Computed values

- Ag2PtCuAl2 (C2): AM05 (remark: doubtful: the cells may differ in a second way, such as a distortion that only some of them made, so their differences needn't come from the stated change) cell volume per atom 15.0 A^3/atom